Calculated properties

formula & case & functional & remark & result \\
\hline
Al in place of an interfacial Ru atom in the RuAl(110)/Ti(0001) coincidence cell & one antisite per 1.26 nm² of interface, 10:18 surface-cell match, rotation angle 5.3°, Ti under -2.2% and -4.2% in-plane strain & RPBE & not checked against measurements; an idealized interface, with no sites tried inside the Ti; a lower structure may exist; a lower, rearranged form isn't counted & segregation energy at the most stable site, relative to a substitutional site in bulk RuAl (negative = favorable segregation) 0.21 eV \\
Ni_Ru substitutional defect at the coincidence-site interface of RuAl(110) and TiN(111) with N termination of TiN & most compressed Ru site, solute density 1/1.64 nm⁻², coincidence cell 13:21, twist 11.3°, ε(TiN) = 1.7%, -1.2% & r2SCAN & not checked against measurements; an idealized interface, with no sites tried inside the TiN & energy change on moving the solute from a substitutional site in bulk RuAl to the segregation site 0.20 eV \\
Co_Ru substitution at the CSL Σ7 (321)[$\bar{1}$11] symmetric tilt boundary in RuAl (CsCl structure) & A = 1.00 nm² per solute & PBEsol & not checked against measurements & segregation energy at the most stable site, relative to a substitutional site in bulk RuAl (negative = favorable segregation) -0.36 eV \\
Ru-site Mn at the commensurate RuAl(110)/3C-SiC(111) heterointerface, Si-terminated on the SiC side & solute occupying an Ru site 3.2 Å from the interface plane, one per 1.64 nm², surface cells matched 13:20, rotated by 16.1°, SiC strained 0.8% and -1.3% & r2SCAN & not checked against measurements; an idealized interface, with no sites tried inside the SiC & energy change on moving the solute from a substitutional site in bulk RuAl to the segregation site 0.04 eV \\